At the r²SCAN+rVV10 level, MoC(10-10) deposited on TeO2(101) (remark: this method failed a lab check: work of separation) shows a work of separation of 0.64 J/m². According to r²SCAN with HSE06 band edges, a crystalline TaC/a-HfSiO4 gate stack, with 2 interfacial O atoms per nm² (remark: a learned potential made the glass; doubtful) has a hole barrier of 3.536 eV. At the dielectric-dependent PBE0 level, 4H-SiC covered by a-B0.5Be0.5O0.91N0.23 (remark: a learned potential made the glass) shows a calculated insulator gap of 7.627 eV. According to r²SCAN+rVV10, AlGaN2(010) deposited on Ta(100) (remark: an idealized interface; this method failed its lab check) has an inverse interface capacitance with frozen ions of -1.7 m²/F and an added equivalent oxide thickness with frozen ions of -0.6 Å.